DFT results

Within r2SCAN ΔSCF on r2SCAN+rVV10 geometries, a surface Mg atom (bonded to 5 O; 1.1 Å below the adsorbate-free surface's top heavy atom; one of 2 alike) beside intact adsorbed SiCl4 on MgO(111) (hydroxylated, bridging OH: 13.1 nm⁻²) (coverage 1.09 per nm²) (remark: its lab check passed, but had no case like this; its calibration, in a metal, may not carry over; a bond of the surface opens) is found to have a core-level Mg 2p3/2 binding energy (from the vacuum level of the adsorbate-free surface, calibrated to one measured line) of 51.83 eV.